When an O atom (bonded to 1 In, 1 Ga and 1 Zn at 1.83 to 2.13 Å) in low-density amorphous InGaZnO4 (5.53 g/cm³) (defect-free, quenched sample 5) is calculated with HSE06 on r2SCAN geometries (remark: such values missed their lab check; a learned potential made the glass), the ¹⁷O quadrupole coupling C_Q (eQV_zz/h) is 5.33 MHz.

When a shorted capacitor of polar (Pca21) Hf0.5Zr0.5O2 (001) between LaO-ended LaNiO3(001) electrodes (8 cation planes thick, ordered alloy, cubic perovskite LaNiO3 strained to fit the film, abrupt single-domain model, polarization counted from cubic fluorite, at the interface that the polarization points toward) is calculated with r2SCAN+rVV10 (remark: not checked against measurements; the electrode is strained by up to 6.2%; an electrode reconstructed), the area-normalised count of contacts from film oxygen to electrode lanthanum is 15.1 per nm², the minimum distance between O in the film and La in the electrode is 2.46 Å, the average O(film)–La(electrode) contact distance is 2.49 Å, the area-normalised count of contacts from film zirconium to electrode lanthanum is 15.1 per nm², the minimum distance between Zr in the film and La in the electrode is 3.60 Å and the average Zr(film)–La(electrode) contact distance is 3.67 Å.

We ran harmonic transition-state theory on optB88-vdW//rev-vdW-DF2 on dissociation of adsorbed SiClCH3 into SiCH3* and Cl* on Si-terminated t-WSi2(112) (tetragonal) (remark: the same calculation in rev-vdW-DF2 missed its lab check on barriers) and found that its lg(k_fwd/s⁻¹) at 200 °C is 8.9, its lg(k_fwd/s⁻¹) at 300 °C is 9.5, its lg(k_fwd/s⁻¹) at 400 °C is 10.0 and its 300 °C reverse rate constant per site at unit coverages, log10(k/s⁻¹) is 7.1.

We ran ωB97M-V//ωB97X-D3(BJ) on electron-impact ion-pair formation from gas-phase MoHF3 giving MoHF2⁺ and F⁻ (remark: not checked against measurements) and found that its thermochemical threshold Eth(0 K) is 10.87 eV.

We ran r2SCAN with semicore states on a Zn atom (bonded to 4 O at 1.91 to 2.07 Å) in amorphous indium gallium zinc oxide with an atomic ratio of In:Ga:Zn = 1:3:2 (defect-free, quenched sample 7) (remark: such values missed their lab check; a learned potential made the glass) and found that its ⁶⁷Zn quadrupole coupling constant (C_Q) is 25.1 MHz.

We ran r2SCAN+rVV10 on a top Zn atom (originally bonded to 3 O) carrying 2 Cl and 1 en (the surface has 2 H on its O atoms; en = ethylenediamine) on clean (10-10)-oriented slab of wurtzite ZnO (1.34 nm² cell) (remark: a state may be metastable) and found that its net Bader charge on the Zn atom is 1.21 e, its sum of the Bader charges of the ligands is -1.09 e, its outward displacement of the Zn atom is 2.19 Å, its shortest surface bond of the Zn atom is 1.93 Å and its number of bonds anchoring the zinc atom to the surface that remain is 1.

When an O vacancy near the SiO2/GaN interface, polar faces of GaN (5.9 Å into the amorphous SiO2 from interface 2, the N face, (000-1), of GaN against SiO2, at a site bonded to 2 Si) is calculated with TASK (remark: one site in one model; includes a wider rearrangement of the stack; not converged with the cell's size; the same calculation in HSE06 missed its lab check), the E(+2/0) − EV, with EV of GaN is 2.22 eV.

We ran r2SCAN+rVV10 on the reaction 1/2 N2(g) → N(surface) on N-covered Mo(100) at a coverage of 7.6 N atoms/nm², starting from the clean surface (0.79 nm² cell) (remark: this method missed its lab check; r2SCAN+rVV10's magnetism here may be an artefact) and found that its mean energy of reaction for building up this coverage from zero is -2.22 eV and its mean energy of reaction for raising the coverage from 5.1 per nm² to this value is -1.20 eV.

We ran scalar-relativistic r2SCAN on an isolated pair of neutral Tc atoms (lowest electronic state found) and found that its energy of the next electron configuration found above the lowest at 0.9 Å separation is 0.53 eV, its energy of the next electron configuration found above the lowest at 1 Å separation is 0.23 eV, its energy of the next electron configuration found above the lowest at 1.1 Å separation is 0.06 eV, its energy of the next electron configuration found above the lowest at 1.2 Å separation is 0.01 eV, its energy of the next electron configuration found above the lowest at 1.3 Å separation is 0.08 eV and its energy of the next electron configuration found above the lowest at 1.4 Å separation is 0.36 eV.

When a Xe atom (no bond to the surface) of reacted XeF2 (split into Xe (with no bond to the surface) and 2 × F (on Si)) on F-terminated Si(100)-(2×1) (one F per dimer atom) (coverage 0.85 per nm²) is calculated with HSE06 ΔSCF on r2SCAN+rVV10 geometries (remark: its lab check passed, but had no case like this; other products may be lower), the EB(Xe 3d5/2) (adsorbate-free surface E_vac = 0, calibrated to one experimental line) is 675.57 eV.

When the C PKA in carborundum (P63mc) (4H polytype, on one of the polytype's inequivalent sites, bonded to 4 Si, 192-atom cell at 0 K, kicked about 3° off [11-20], 36° from pointing at a bonded neighbour, on a line that passes 0.2 Å from the C atom 3.1 Å ahead) is calculated with r2SCAN molecular dynamics (remark: not checked against measurements; from the kinematics of one head-on collision with a free atom), the threshold H ion energy for any lasting displacement damage is 68.9 eV, the threshold He ion energy for any lasting displacement damage is 26.3 eV, the threshold B ion energy for any lasting displacement damage is 19.8 eV, the threshold F ion energy for any lasting displacement damage is 20.8 eV, the threshold Ar ion energy for any lasting displacement damage is 27.7 eV and the threshold As ion energy for any lasting displacement damage is 41.4 eV.

We ran PBE0-D3(BJ)//ωB97X-D3(BJ) on the reactant complex of the gas-phase abstraction Ir(EtCp)(cod) + H → Ir(cyclo[C(CH2CH2)CHCHCHCH])(cod) + H2 (doublet; cod: 1,5-cyclooctadiene) (remark: not checked against measurements) and found that its ΔH_298 with respect to the isolated reactants is -1.0 kJ mol⁻¹.

When an aluminum-on-nitrogen antisite defect in w-aluminium nitride (charge 0, spin 1, about C3v symmetry, nucleus: Al with 3 N at 1.86 to 1.87 Å and 1 Al at 2.32 Å, 2.32 Å from the atom with the most spin, mean of 3 alike) is calculated with r2SCAN on HSE06 geometries, the ²⁷Al nuclear quadrupole coupling constant (NQCC) is 5.22 MHz and the net spin within the atom's Voronoi cell is 0.220 electrons.

We ran HSE06 on r2SCAN geometries on a Ga atom (bonded to 4 O; 3.86 Å from the defect) at interstitial H (charge -1; as H on metal; nearest metals Zn at 1.6 Å, Zn at 1.9 Å, Zn at 2.6 Å, Zn at 2.8 Å and Zn at 2.9 Å) in amorphous indium gallium zinc oxide with an atomic ratio of In:Ga:Zn = 1:1:4 (remark: such values missed their lab check; a learned potential made the glass; usually not the lowest form at this charge; includes a lasting rearrangement of the glass) and found that its C_Q (e²qQ/h) of ⁷¹Ga is -22.5 MHz.

When the elementary step NH3* + F* → NH2* + HF* on Rh(211) is calculated with r2SCAN+rVV10//rev-vdW-DF2 (remark: the same calculation in rev-vdW-DF2 missed its lab check; a lower minimum lies just before the saddle; the slab's lower magnetic state isn't used), the E_act vs. separately adsorbed reactants is 0.78 eV.

When the complex formed by a fluorine-for-oxygen substitution and a germanium vacancy in rutile germanium(IV) oxide (P42/mnm) (charge -2, spin 1/2, about Cs symmetry, nucleus: F with 2 Ge at 1.90 to 1.91 Å, part of the defect, 3.97 Å from the atom with the most spin) is calculated with DD-PBE0 on HSE06 geometries, the ¹⁹F isotropic hyperfine interaction A_iso is -0.15 MHz, the anisotropic ¹⁹F hyperfine constant b (A∥ = a + 2b) is 1.05 MHz and the net spin within the atom's Voronoi cell is 0.000 electrons.